PET-OMat-S (machine-learned potential) run on Ni2MnFe (P4/mmm), (110) face, thickness t = 7.4 Å finished: surface formation energy = 2.1 J/m²
r2SCAN+rVV10 run on SrAu2 (P6/mmm), (11-20) surface, 12.0 Å film (remark: doubtful: it includes the strain energy of another functional's geometry) finished: surface formation energy = 1.0 J/m²
PBEsol run on HfTiB2 (Pmn2_1), (100) face, thickness t = 6.2 Å finished: E_vac − EF = 3.8 eV
PBE run on Ge3Si3N8 (R3), neutral Ge vacancy, 28-atom cell, from the pure elements (remark: doubtful: it includes the strain energy of another functional's geometry) finished: E_f = 7.6 eV
r2SCAN run on Si2CGe (P3m1), neutral Si-on-Ge antisite defect (site 2 of 2), 32-atom simulation cell finished: average outward relaxation of the first-neighbor shell around the defect = -0.025 angstrom, maximum change in position of a host atom = 0.030 angstrom
PET-OMAD-S (machine-learned potential) run on zinc-blende GaAs (F-43m), (110) surface, 12.2 Å film finished: surface formation energy = 0.6 J/m² [experimental value: surface energy = 0.87 J/m² ((110) face, fracture energy, fracture experiments)]
LDA run on fcc nickel finished: net spin moment = 0.6 μ_B/atom [experimental value: saturation moment per atom = 0.604 μB (fcc, 0 K)]
r2SCAN+rVV10 run on KAgO (I4/mmm) finished: calculated largest eigenvalue gap in the neighborhood of the Fermi level = 1.903 eV, calculated occupied-unoccupied gap = 1.903 eV
RPBE run on delta′-NbN (P63/mmc), neutral N interstitial, 36-atom cell, N-rich (remark: doubtful: it includes the strain energy of another functional's geometry) finished: E_f = 4.4 eV
PBE+D4 run on CdZnO2 (R-3m), substitutional Cl on the O site, x_Cl = 25% finished: average DOS within approximately ±0.4 eV of the Fermi level = 0.087 states/eV per atom
PBE+D3 run on GeP, As substituting for Ge (site 3 of 3) in a sheet, 1 in 18 finished: calculated largest eigenvalue gap in the neighborhood of the Fermi level = 1.244 eV, calculated occupied-unoccupied gap = 0.075 eV
PBEsol run on InAlO3 (P6_3/mmc), (10-10) face, thickness t = 11.3 Å finished: calculated direct band gap = 1.412 eV
PBEsol run on orthorhombic dicobalt phosphide, (001) face, thickness t = 6.5 Å finished: E_vac − EF = 5.0 eV
PBEsol run on Sm2O2Te (I4/mmm), (101) surface, 3.8 Å film finished: surface formation energy = 0.7 J/m²
PBE run on Ti4O5 (I4/m), (100) surface, 10.0 Å film finished: average DOS within approximately ±0.2 eV of the Fermi level = 0.377 states/eV per atom
WC run on CuPt-ordered AlGaAs2 (R3m), (11-20) face, thickness t = 6.1 Å (remark: doubtful: it includes the strain energy of another functional's geometry) finished: surface formation energy = 0.8 J/m²